Calculated properties

According to vdW-DF-cx, cadmium copper oxide (Cd2Cu5O7) (No. 160) has a theoretical band gap of 0.00 eV.
At the PBEsol level, Ga4NP2As (No. 121) (sheared by +5.4% between the [110] and [001] axes) shows a theoretical band gap of 0.51 eV.
According to HSE06, La2Ir2Ni intermetallic (No. 71) has a theoretical band gap of 0.00 eV.
At the HSE06 level, SrLaPt2Ga2 (P-3m1) shows a theoretical band gap of 0.00 eV.
At the GW (G₀W₀@r²SCAN) level, In2YCsI4Br2 (No. 1) (ε = +2% along [001], all other strain components zero) shows a theoretical band gap of 3.99 eV.
According to r²SCANh, Al3B2As5 (No. 160) has a theoretical band gap of 1.28 eV.
According to LDA, Zr4Te3Se (C2) has a theoretical band gap of 0.00 eV.
At the evGW@r²SCAN level, MgH4O2Br2 (No. 12) shows a theoretical band gap of 8.34 eV.